Relaxed structures from a DFT study of these cases:
- HfCl4 adsorbed on a full inhibitor layer of (dimethylamino)trimethylsilane (bound by SiMe3(NMe2) → SiC3H9* + C2H6N*; 1.1 per nm²) on Mo(110), with half a layer of O in threefold hollows (2×1)
- the reaction HfCl4 → HfCl3* + Cl* at a full inhibitor layer of (dimethylamino)trimethylsilane (bound by SiMe3(NMe2) → SiC3H9* + C2H6N*; 1.1 per nm²) on Mo(110), with half a layer of O in threefold hollows (2×1)
- HfCl4 adsorbed on a full inhibitor layer of (dimethylamino)trimethylsilane (bound by SiMe3(NMe2) → SiC3H9* + C2H6N*; 1.1 per nm²), less one molecule per cell, on Mo(110), with half a layer of O in threefold hollows (2×1)
- the reaction HfCl4 → HfCl3* + Cl* at a full inhibitor layer of (dimethylamino)trimethylsilane (bound by SiMe3(NMe2) → SiC3H9* + C2H6N*; 1.1 per nm²), less one molecule per cell, on Mo(110), with half a layer of O in threefold hollows (2×1)

They can include metastable forms and reference structures, such as a clean host or a free molecule. Learned potentials proposed many of the starting structures, and made any amorphous part.

A slab (C10Cl4H30HfMo104N2O13Si2), relaxed in r2SCAN+rVV10 with the first 52 atoms held:
166
Lattice="13.7045 0 0 -5.4097 13.2607 0 0 0 27.5" pbc="T T F"
Mo 2.164 0.51 6
Mo 9.016 0.51 6
Mo -0.361 1.53 6
Mo 6.492 1.53 6
Mo 3.967 2.55 6
Mo 10.819 2.55 6
Mo 1.443 3.57 6
Mo 8.295 3.57 6
Mo -1.082 4.59 6
Mo 5.77 4.59 6
Mo 3.246 5.61 6
Mo 10.098 5.61 6
Mo 0.721 6.63 6
Mo 7.573 6.63 6
Mo -1.803 7.65 6
Mo 5.049 7.65 6
Mo 2.525 8.671 6
Mo 9.377 8.671 6
Mo 0 9.691 6
Mo 6.852 9.691 6
Mo -2.525 10.711 6
Mo 4.328 10.711 6
Mo 1.803 11.731 6
Mo 8.655 11.731 6
Mo -0.721 12.751 6
Mo 6.131 12.751 6
Mo 0 0 8.223
Mo 6.852 0 8.223
Mo 4.328 1.02 8.223
Mo 11.18 1.02 8.223
Mo 1.803 2.04 8.223
Mo 8.655 2.04 8.223
Mo -0.721 3.06 8.223
Mo 6.131 3.06 8.223
Mo 3.606 4.08 8.223
Mo 10.459 4.08 8.223
Mo 1.082 5.1 8.223
Mo 7.934 5.1 8.223
Mo -1.443 6.12 8.223
Mo 5.41 6.12 8.223
Mo 2.885 7.14 8.223
Mo 9.737 7.14 8.223
Mo 0.361 8.161 8.223
Mo 7.213 8.161 8.223
Mo -2.164 9.181 8.223
Mo 4.688 9.181 8.223
Mo 2.164 10.201 8.223
Mo 9.016 10.201 8.223
Mo -0.361 11.221 8.223
Mo 6.492 11.221 8.223
Mo -2.885 12.241 8.223
Mo 3.967 12.241 8.223
Mo -0.326 1.543 10.443
Mo 8.334 3.562 10.43
Mo 5.794 4.588 10.387
Mo 3.261 5.611 10.41
Mo 0.747 6.64 10.427
Mo -1.769 7.652 10.412
Mo 9.382 8.687 10.445
Mo 6.882 9.69 10.439
Mo 4.352 10.708 10.403
Mo 1.828 11.728 10.441
Mo -0.706 12.746 10.436
Mo 2.183 0.506 10.462
Mo 9.028 0.489 10.493
Mo 6.517 1.522 10.476
Mo 3.968 2.539 10.478
Mo 10.818 2.553 10.466
Mo 1.45 3.576 10.472
Mo -1.079 4.592 10.48
Mo 10.119 5.622 10.456
Mo 7.577 6.624 10.462
Mo 5.068 7.645 10.468
Mo 2.526 8.668 10.486
Mo 0.013 9.683 10.483
Mo -2.526 10.704 10.491
Mo 8.674 11.744 10.499
Mo 6.148 12.754 10.494
Mo 11.365 1.018 12.648
Mo 6.255 3.088 12.579
Mo 3.785 4.104 12.565
Mo 1.226 5.14 12.627
Mo 7.889 5.134 12.614
Mo -1.29 6.127 12.627
Mo 9.895 7.14 12.561
Mo 4.794 9.202 12.617
Mo 2.353 10.244 12.604
Mo 6.428 11.209 12.621
Mo -0.257 11.281 12.631
Mo 0.096 0.047 12.65
Mo 6.833 0.015 12.707
Mo 4.344 1.064 12.668
Mo 1.82 2.079 12.735
Mo 8.735 2.096 12.748
Mo -0.74 3.097 12.684
Mo 5.348 6.115 12.654
Mo 2.828 7.179 12.673
Mo 7.328 8.147 12.716
Mo 0.322 8.183 12.691
Mo -2.2 9.213 12.661
Mo 3.92 12.241 12.729
Mo -2.72 12.263 12.712
Mo 10.385 4.057 12.78
Mo 8.933 10.153 12.831
O 5.962 1.489 13.82
O 0.868 3.551 13.828
O -1.626 4.546 13.832
O 9.497 5.618 13.782
O 6.951 6.449 13.833
O 4.48 7.573 13.799
O -0.557 9.658 13.793
O 8.443 0.385 13.886
O -3.078 10.572 13.864
O 7.908 11.642 13.973
O 5.581 12.649 13.976
O 3.432 2.585 14.059
O 1.895 8.623 14.062
N 9.523 3 14.5
N 8.222 8.852 14.502
Cl 1.543 0.33 14.653
H 11.353 1.981 14.737
H 10.177 8.019 14.74
H 7.812 4.202 14.924
H 6.312 9.69 14.975
C 10.476 2.293 15.326
C 9.251 8.197 15.311
C 8.551 3.581 15.431
C 7.061 9.008 15.398
H 5.893 3.89 15.523
H 6.568 8.039 15.539
H 4.595 5.089 15.584
Hf 7.007 12.45 15.65
H 8.896 7.231 15.684
H 10.025 1.411 15.797
Si 3.679 2.772 15.753
Si 1.731 8.718 15.767
H 2.239 11.146 15.791
H 0.406 6.617 15.855
H -0.656 8.036 15.88
H 0.487 10.862 15.868
H 3.953 0.289 15.95
H 8.019 2.777 15.954
C 4.934 4.129 15.982
H 10.885 2.949 16.1
H 9.532 8.849 16.144
H 9.06 4.213 16.166
H 1.808 4.311 16.188
C 0.293 7.635 16.242
C 1.459 10.502 16.21
H 3.509 7.058 16.262
H 4.155 8.702 16.276
H 5.429 1.147 16.375
H 1.272 2.651 16.425
H 7.368 9.39 16.371
C 4.341 1.177 16.452
C 3.293 8.09 16.546
C 2.11 3.331 16.562
Cl 12.793 1.199 16.808
Cl 5.139 11.562 16.785
Cl 8.659 11.378 16.99
H 5.108 4.263 17.056
H 0.233 7.564 17.332
H 1.503 10.618 17.298
H 4.065 1.099 17.508
H 2.301 3.422 17.637
H 3.184 8.13 17.633

A slab (C10H30Mo104N2O13Si2), relaxed in r2SCAN+rVV10 with the first 52 atoms held:
161
Lattice="13.7045 0 0 -5.4097 13.2607 0 0 0 25" pbc="T T F"
Mo 2.164 0.51 6
Mo 9.016 0.51 6
Mo -0.361 1.53 6
Mo 6.492 1.53 6
Mo 3.967 2.55 6
Mo 10.819 2.55 6
Mo 1.443 3.57 6
Mo 8.295 3.57 6
Mo -1.082 4.59 6
Mo 5.77 4.59 6
Mo 3.246 5.61 6
Mo 10.098 5.61 6
Mo 0.721 6.63 6
Mo 7.573 6.63 6
Mo -1.803 7.65 6
Mo 5.049 7.65 6
Mo 2.525 8.671 6
Mo 9.377 8.671 6
Mo 0 9.691 6
Mo 6.852 9.691 6
Mo -2.525 10.711 6
Mo 4.328 10.711 6
Mo 1.803 11.731 6
Mo 8.655 11.731 6
Mo -0.721 12.751 6
Mo 6.131 12.751 6
Mo 0 0 8.223
Mo 6.852 0 8.223
Mo 4.328 1.02 8.223
Mo 11.18 1.02 8.223
Mo 1.803 2.04 8.223
Mo 8.655 2.04 8.223
Mo -0.721 3.06 8.223
Mo 6.131 3.06 8.223
Mo 3.606 4.08 8.223
Mo 10.459 4.08 8.223
Mo 1.082 5.1 8.223
Mo 7.934 5.1 8.223
Mo -1.443 6.12 8.223
Mo 5.41 6.12 8.223
Mo 2.885 7.14 8.223
Mo 9.737 7.14 8.223
Mo 0.361 8.161 8.223
Mo 7.213 8.161 8.223
Mo -2.164 9.181 8.223
Mo 4.688 9.181 8.223
Mo 2.164 10.201 8.223
Mo 9.016 10.201 8.223
Mo -0.361 11.221 8.223
Mo 6.492 11.221 8.223
Mo -2.885 12.241 8.223
Mo 3.967 12.241 8.223
Mo 2.19 0.516 10.431
Mo -0.335 1.55 10.416
Mo 5.796 4.588 10.408
Mo 3.269 5.6 10.434
Mo 0.746 6.636 10.431
Mo -1.777 7.657 10.418
Mo 6.885 9.693 10.448
Mo 4.357 10.703 10.411
Mo 1.822 11.727 10.429
Mo -0.701 12.745 10.428
Mo 9.021 0.495 10.488
Mo 6.519 1.525 10.487
Mo 3.975 2.542 10.483
Mo 10.816 2.559 10.46
Mo 1.458 3.566 10.483
Mo 8.332 3.564 10.451
Mo -1.082 4.597 10.481
Mo 10.112 5.626 10.461
Mo 7.575 6.621 10.484
Mo 5.077 7.645 10.479
Mo 2.53 8.664 10.485
Mo 9.372 8.689 10.455
Mo 0.013 9.681 10.479
Mo -2.529 10.713 10.487
Mo 8.669 11.752 10.467
Mo 6.14 12.753 10.468
Mo 0.157 0.027 12.61
Mo 11.321 1.034 12.599
Mo 6.232 3.08 12.614
Mo 3.79 4.088 12.601
Mo 1.216 5.152 12.639
Mo -1.296 6.128 12.63
Mo 9.894 7.135 12.573
Mo 4.803 9.197 12.607
Mo 2.324 10.227 12.601
Mo -0.236 11.257 12.62
Mo -2.754 12.247 12.648
Mo 6.809 0.011 12.703
Mo 4.303 1.034 12.668
Mo 1.772 2.038 12.704
Mo -0.739 3.083 12.669
Mo 7.888 5.137 12.655
Mo 5.358 6.115 12.684
Mo 2.838 7.172 12.679
Mo 0.328 8.173 12.691
Mo -2.193 9.195 12.672
Mo 6.46 11.252 12.654
Mo 3.897 12.239 12.682
Mo 8.763 2.073 12.768
Mo 10.403 4.052 12.79
Mo 7.309 8.203 12.772
Mo 8.95 10.18 12.795
O 5.931 1.473 13.831
O 0.899 3.531 13.8
O -1.6 4.536 13.834
O 9.501 5.601 13.814
O 4.481 7.585 13.81
O -0.559 9.641 13.805
O -3.051 10.643 13.843
O 8.069 11.769 13.829
O 5.543 12.661 13.789
O 8.422 0.366 13.884
O 6.961 6.49 13.871
O 3.339 2.447 14.079
O 1.892 8.609 14.078
N 9.684 2.896 14.523
N 8.204 9.042 14.532
H 11.549 1.854 14.696
H 10.065 8.018 14.754
H 7.937 4.013 15.024
H 6.423 10.132 14.989
C 10.675 2.158 15.303
C 9.188 8.328 15.344
C 8.73 3.436 15.502
C 7.232 9.592 15.489
H 10.241 1.255 15.745
Si 3.466 2.374 15.775
H 8.75 7.429 15.79
Si 1.734 8.672 15.773
H 2.184 11.111 15.839
H 4.839 0.306 15.87
H 5.785 3.221 15.883
H 4.63 4.562 15.877
H 0.474 6.536 15.875
H -0.63 7.919 15.875
H 0.446 10.783 15.913
H -2.3 13.181 15.88
H 8.265 2.611 16.055
H 11.096 2.798 16.088
H 6.781 8.775 16.064
H 9.579 8.985 16.13
H 1.032 2.23 16.232
H 9.244 4.099 16.208
H 3.554 7.049 16.245
H 7.724 10.291 16.174
C 3.866 0.619 16.251
C 4.818 3.555 16.264
H 1.577 3.902 16.297
C 0.326 7.552 16.254
H 4.164 8.698 16.267
C 1.424 10.442 16.256
C 1.853 2.878 16.549
C 3.315 8.071 16.545
H 3.883 0.533 17.342
H 0.257 7.491 17.344
H 1.462 10.541 17.345
H 4.888 3.626 17.353
H 1.947 2.8 17.636
H 3.211 8.097 17.634

A slab (C10Cl4H30HfMo104N2O13Si2), relaxed in r2SCAN+rVV10 with the first 52 atoms held:
166
Lattice="13.7045 0 0 -5.4097 13.2607 0 0 0 27.5" pbc="T T F"
Mo 2.164 0.51 6
Mo 9.016 0.51 6
Mo -0.361 1.53 6
Mo 6.492 1.53 6
Mo 3.967 2.55 6
Mo 10.819 2.55 6
Mo 1.443 3.57 6
Mo 8.295 3.57 6
Mo -1.082 4.59 6
Mo 5.77 4.59 6
Mo 3.246 5.61 6
Mo 10.098 5.61 6
Mo 0.721 6.63 6
Mo 7.573 6.63 6
Mo -1.803 7.65 6
Mo 5.049 7.65 6
Mo 2.525 8.671 6
Mo 9.377 8.671 6
Mo 0 9.691 6
Mo 6.852 9.691 6
Mo -2.525 10.711 6
Mo 4.328 10.711 6
Mo 1.803 11.731 6
Mo 8.655 11.731 6
Mo -0.721 12.751 6
Mo 6.131 12.751 6
Mo 0 0 8.223
Mo 6.852 0 8.223
Mo 4.328 1.02 8.223
Mo 11.18 1.02 8.223
Mo 1.803 2.04 8.223
Mo 8.655 2.04 8.223
Mo -0.721 3.06 8.223
Mo 6.131 3.06 8.223
Mo 3.606 4.08 8.223
Mo 10.459 4.08 8.223
Mo 1.082 5.1 8.223
Mo 7.934 5.1 8.223
Mo -1.443 6.12 8.223
Mo 5.41 6.12 8.223
Mo 2.885 7.14 8.223
Mo 9.737 7.14 8.223
Mo 0.361 8.161 8.223
Mo 7.213 8.161 8.223
Mo -2.164 9.181 8.223
Mo 4.688 9.181 8.223
Mo 2.164 10.201 8.223
Mo 9.016 10.201 8.223
Mo -0.361 11.221 8.223
Mo 6.492 11.221 8.223
Mo -2.885 12.241 8.223
Mo 3.967 12.241 8.223
Mo 2.183 0.514 10.424
Mo -0.341 1.535 10.431
Mo 8.331 3.563 10.444
Mo 5.791 4.597 10.402
Mo 3.265 5.607 10.445
Mo 0.742 6.639 10.445
Mo -1.77 7.64 10.448
Mo 9.378 8.68 10.433
Mo 6.888 9.687 10.439
Mo 4.358 10.697 10.388
Mo 1.814 11.735 10.398
Mo 8.673 11.734 10.445
Mo -0.709 12.747 10.417
Mo 9.033 0.487 10.465
Mo 6.518 1.529 10.476
Mo 3.972 2.552 10.479
Mo 10.803 2.553 10.478
Mo 1.458 3.56 10.49
Mo -1.074 4.591 10.512
Mo 10.133 5.612 10.483
Mo 7.58 6.618 10.477
Mo 5.069 7.648 10.48
Mo 2.515 8.663 10.473
Mo 0.007 9.684 10.476
Mo -2.533 10.707 10.485
Mo 6.152 12.758 10.484
Mo 4.3 1.051 12.639
Mo -0.74 3.034 12.637
Mo 6.219 3.092 12.61
Mo 3.81 4.077 12.594
Mo 7.892 5.144 12.638
Mo 9.868 7.166 12.569
Mo 4.816 9.203 12.59
Mo 2.314 10.245 12.557
Mo 6.46 11.237 12.632
Mo -0.222 11.28 12.595
Mo 3.874 12.232 12.637
Mo 0.2 0.024 12.651
Mo 6.801 0.021 12.664
Mo 11.282 1.005 12.661
Mo 1.819 2.076 12.684
Mo 1.211 5.213 12.668
Mo 5.358 6.12 12.675
Mo -1.257 6.219 12.728
Mo 2.845 7.254 12.701
Mo 0.333 8.242 12.733
Mo -2.209 9.234 12.655
Mo -2.797 12.276 12.651
Mo 8.722 2.107 12.761
Mo 7.312 8.202 12.763
Mo 8.95 10.168 12.774
Mo 10.362 3.979 12.852
O 8.402 0.347 13.848
O 5.928 1.48 13.806
O 9.529 5.622 13.78
O 4.495 7.588 13.815
O -0.601 9.699 13.795
O -3.061 10.677 13.83
O 8.06 11.683 13.808
O 5.474 12.575 13.79
O 0.821 3.464 13.937
O 6.963 6.492 13.86
O 3.34 2.4 14.111
O -1.734 4.307 14.088
O 1.884 8.793 14.159
N 8.245 9.021 14.513
N 9.3 2.987 14.608
Cl 12.899 1.179 14.686
H 10.113 7.999 14.69
H 7.684 4.383 14.899
H 6.489 10.122 15.014
H 10.482 1.278 15.059
Cl 2.112 5.728 15.092
Hf -0.192 4.66 15.25
Cl -1.119 6.949 15.263
C 9.249 8.31 15.297
H 1.212 11.673 15.289
H 4.169 10.691 15.373
C 10.026 2.129 15.549
C 8.438 3.82 15.454
C 7.306 9.582 15.492
H -0.635 13.206 15.58
H -2.38 12.933 15.724
Si 3.544 2.106 15.773
H 8.828 7.412 15.76
H 4.507 9.003 15.816
Si 2.066 9.38 15.76
H 5.89 2.778 15.994
H 4.839 4.203 15.99
H 9.033 4.54 16.026
C 3.85 9.854 16.001
H -0.057 10.669 16.011
C 1.01 10.891 16.029
C 3.863 0.297 16.062
H 10.793 2.691 16.092
H 6.872 8.771 16.087
H 9.668 8.969 16.067
H 7.896 3.177 16.152
H 7.823 10.282 16.157
H 9.324 1.711 16.278
H 1.1 2.103 16.271
C 4.943 3.175 16.354
C 1.998 2.546 16.705
H 1.883 3.627 16.802
H 0.673 7.719 17.045
H 3.983 10.162 17.043
H 1.266 11.303 17.011
H 3.971 0.133 17.14
C 1.658 8.177 17.123
H 2.404 7.391 17.23
H 4.972 3.208 17.446
Cl -0.864 4.203 17.475
H 2.069 2.162 17.727
H 1.671 8.772 18.042

A slab (C5Cl4H15HfMo104NO13Si), relaxed in r2SCAN+rVV10 with the first 52 atoms held:
144
Lattice="13.7045 0 0 -5.4097 13.2607 0 0 0 25" pbc="T T F"
Mo 2.164 0.51 6
Mo 9.016 0.51 6
Mo -0.361 1.53 6
Mo 6.492 1.53 6
Mo 3.967 2.55 6
Mo 10.819 2.55 6
Mo 1.443 3.57 6
Mo 8.295 3.57 6
Mo -1.082 4.59 6
Mo 5.77 4.59 6
Mo 3.246 5.61 6
Mo 10.098 5.61 6
Mo 0.721 6.63 6
Mo 7.573 6.63 6
Mo -1.803 7.65 6
Mo 5.049 7.65 6
Mo 2.525 8.671 6
Mo 9.377 8.671 6
Mo 0 9.691 6
Mo 6.852 9.691 6
Mo -2.525 10.711 6
Mo 4.328 10.711 6
Mo 1.803 11.731 6
Mo 8.655 11.731 6
Mo -0.721 12.751 6
Mo 6.131 12.751 6
Mo 0 0 8.223
Mo 6.852 0 8.223
Mo 4.328 1.02 8.223
Mo 11.18 1.02 8.223
Mo 1.803 2.04 8.223
Mo 8.655 2.04 8.223
Mo -0.721 3.06 8.223
Mo 6.131 3.06 8.223
Mo 3.606 4.08 8.223
Mo 10.459 4.08 8.223
Mo 1.082 5.1 8.223
Mo 7.934 5.1 8.223
Mo -1.443 6.12 8.223
Mo 5.41 6.12 8.223
Mo 2.885 7.14 8.223
Mo 9.737 7.14 8.223
Mo 0.361 8.161 8.223
Mo 7.213 8.161 8.223
Mo -2.164 9.181 8.223
Mo 4.688 9.181 8.223
Mo 2.164 10.201 8.223
Mo 9.016 10.201 8.223
Mo -0.361 11.221 8.223
Mo 6.492 11.221 8.223
Mo -2.885 12.241 8.223
Mo 3.967 12.241 8.223
Mo 2.176 0.507 10.42
Mo -0.345 1.549 10.418
Mo 10.836 2.555 10.431
Mo 8.315 3.562 10.429
Mo 5.791 4.58 10.443
Mo 3.268 5.597 10.443
Mo 0.753 6.633 10.434
Mo -1.773 7.654 10.415
Mo 6.884 9.699 10.446
Mo 4.354 10.714 10.413
Mo 1.832 11.727 10.426
Mo -0.712 12.735 10.421
Mo 9.026 0.51 10.478
Mo 6.503 1.521 10.484
Mo 3.983 2.547 10.494
Mo 1.468 3.573 10.499
Mo -1.067 4.593 10.48
Mo 10.111 5.61 10.473
Mo 7.583 6.62 10.48
Mo 5.076 7.65 10.477
Mo 2.535 8.668 10.49
Mo 9.376 8.68 10.458
Mo 0.018 9.683 10.483
Mo -2.527 10.711 10.493
Mo 8.68 11.751 10.473
Mo 6.138 12.758 10.477
Mo 0.148 0.035 12.605
Mo 4.3 1.02 12.576
Mo 11.303 1.057 12.631
Mo 8.766 2.068 12.631
Mo -1.29 6.15 12.624
Mo 9.9 7.152 12.593
Mo 4.803 9.216 12.61
Mo 2.339 10.223 12.61
Mo -0.224 11.245 12.606
Mo 6.795 0.019 12.679
Mo 1.75 2.036 12.68
Mo -0.757 3.067 12.692
Mo 6.273 3.15 12.673
Mo 3.73 4.144 12.696
Mo 10.426 4.075 12.683
Mo 1.225 5.13 12.667
Mo 7.909 5.13 12.665
Mo 5.394 6.169 12.659
Mo 2.856 7.162 12.687
Mo 0.335 8.159 12.699
Mo -2.183 9.188 12.661
Mo 6.455 11.269 12.66
Mo 3.898 12.25 12.689
Mo -2.77 12.256 12.725
Mo 7.318 8.223 12.759
Mo 8.959 10.183 12.786
O 8.432 0.452 13.811
O 0.894 3.507 13.82
O -1.62 4.549 13.8
O 9.548 5.519 13.793
O 7.008 6.515 13.848
O 4.494 7.605 13.81
O -0.547 9.638 13.795
O -3.066 10.561 13.848
O 8.071 11.761 13.823
O 5.551 12.712 13.798
O 5.81 1.397 13.935
O 3.355 2.362 13.91
O 1.906 8.599 14.066
N 8.221 9.035 14.512
H 10.081 7.986 14.699
Cl 5.295 4.213 14.975
H 6.449 10.127 15.002
C 9.203 8.291 15.299
Cl -1.836 12.833 15.268
C 7.263 9.582 15.487
Hf 4.521 1.829 15.608
H 8.76 7.389 15.732
Si 1.764 8.672 15.778
H 0.652 10.891 15.847
H 2.414 11.068 15.827
H 0.384 6.615 15.944
H -0.646 8.059 15.851
H 6.82 8.761 16.063
H 9.618 8.926 16.09
H 3.453 6.911 16.232
H 7.769 10.274 16.168
C 1.587 10.468 16.221
C 0.283 7.657 16.262
H 4.193 8.511 16.27
C 3.296 7.949 16.534
Cl 6.288 1.355 17.074
Cl 2.906 2.644 17.097
H 1.595 10.588 17.308
H 0.192 7.654 17.353
H 3.187 7.97 17.623

A slab (C5Cl4H15HfMo104NO13Si), relaxed in r2SCAN+rVV10 with the first 52 atoms held:
144
Lattice="13.7045 0 0 -5.4097 13.2607 0 0 0 25" pbc="T T F"
Mo 2.164 0.51 6
Mo 9.016 0.51 6
Mo -0.361 1.53 6
Mo 6.492 1.53 6
Mo 3.967 2.55 6
Mo 10.819 2.55 6
Mo 1.443 3.57 6
Mo 8.295 3.57 6
Mo -1.082 4.59 6
Mo 5.77 4.59 6
Mo 3.246 5.61 6
Mo 10.098 5.61 6
Mo 0.721 6.63 6
Mo 7.573 6.63 6
Mo -1.803 7.65 6
Mo 5.049 7.65 6
Mo 2.525 8.671 6
Mo 9.377 8.671 6
Mo 0 9.691 6
Mo 6.852 9.691 6
Mo -2.525 10.711 6
Mo 4.328 10.711 6
Mo 1.803 11.731 6
Mo 8.655 11.731 6
Mo -0.721 12.751 6
Mo 6.131 12.751 6
Mo 0 0 8.223
Mo 6.852 0 8.223
Mo 4.328 1.02 8.223
Mo 11.18 1.02 8.223
Mo 1.803 2.04 8.223
Mo 8.655 2.04 8.223
Mo -0.721 3.06 8.223
Mo 6.131 3.06 8.223
Mo 3.606 4.08 8.223
Mo 10.459 4.08 8.223
Mo 1.082 5.1 8.223
Mo 7.934 5.1 8.223
Mo -1.443 6.12 8.223
Mo 5.41 6.12 8.223
Mo 2.885 7.14 8.223
Mo 9.737 7.14 8.223
Mo 0.361 8.161 8.223
Mo 7.213 8.161 8.223
Mo -2.164 9.181 8.223
Mo 4.688 9.181 8.223
Mo 2.164 10.201 8.223
Mo 9.016 10.201 8.223
Mo -0.361 11.221 8.223
Mo 6.492 11.221 8.223
Mo -2.885 12.241 8.223
Mo 3.967 12.241 8.223
Mo 2.185 0.51 10.434
Mo -0.337 1.55 10.42
Mo 10.844 2.56 10.422
Mo 8.322 3.569 10.424
Mo 5.78 4.585 10.439
Mo 3.267 5.596 10.448
Mo 0.753 6.629 10.42
Mo -1.773 7.651 10.413
Mo 6.878 9.7 10.433
Mo 4.348 10.717 10.41
Mo 1.822 11.724 10.429
Mo -0.71 12.734 10.444
Mo 9.029 0.513 10.475
Mo 6.498 1.514 10.479
Mo 3.988 2.55 10.501
Mo 1.475 3.566 10.504
Mo -1.061 4.593 10.479
Mo 10.111 5.611 10.469
Mo 7.57 6.62 10.484
Mo 5.07 7.651 10.47
Mo 2.529 8.663 10.489
Mo 9.368 8.676 10.45
Mo 0.017 9.677 10.485
Mo -2.522 10.71 10.496
Mo 8.674 11.754 10.463
Mo 6.138 12.762 10.473
Mo 0.158 0.037 12.612
Mo 11.312 1.063 12.634
Mo 8.821 2.057 12.613
Mo 6.279 3.123 12.641
Mo -1.294 6.15 12.618
Mo 9.897 7.148 12.586
Mo 4.806 9.233 12.594
Mo 2.303 10.251 12.611
Mo 6.847 0.054 12.655
Mo 4.311 0.97 12.657
Mo 1.766 2.042 12.701
Mo -0.746 3.067 12.695
Mo 10.437 4.085 12.674
Mo 3.758 4.185 12.73
Mo 7.903 5.132 12.663
Mo 1.203 5.151 12.655
Mo 5.374 6.171 12.675
Mo 2.833 7.195 12.663
Mo 0.325 8.176 12.691
Mo 7.289 8.23 12.748
Mo -2.188 9.185 12.651
Mo -0.212 11.27 12.681
Mo 6.453 11.274 12.653
Mo -2.827 12.223 12.697
Mo 3.908 12.239 12.688
Mo 8.928 10.167 12.772
O 8.46 0.446 13.809
O 0.9 3.527 13.821
O -1.618 4.548 13.802
O 9.55 5.52 13.786
O 6.98 6.533 13.844
O 4.473 7.628 13.786
O -0.581 9.578 13.818
O -3.12 10.525 13.832
O 8.068 11.76 13.819
O 5.563 12.72 13.798
O 5.878 1.403 13.956
O 3.304 2.292 14.046
O 1.904 8.643 14.064
N 8.188 9.032 14.504
H 10.045 7.98 14.691
Cl -1.398 12.559 14.707
H 6.437 10.153 14.994
Cl 7.132 3.683 15.145
Hf 4.874 2.603 15.242
Cl 3.938 4.884 15.291
C 9.163 8.278 15.288
C 7.235 9.585 15.479
H 8.715 7.372 15.707
Si 1.825 8.697 15.778
H 1.642 11.168 15.801
H 1.145 6.313 15.932
H -0.267 7.379 15.89
H 6.769 8.768 16.041
H 9.574 8.903 16.089
H 4.169 9.382 16.114
H 0.061 10.424 16.069
H 4.041 7.626 16.23
H 7.75 10.259 16.171
C 0.748 7.269 16.282
C 1.123 10.338 16.293
C 3.542 8.562 16.474
Cl 4.721 1.759 17.417
H 0.678 7.216 17.372
H 1.264 10.465 17.37
H 3.476 8.653 17.562
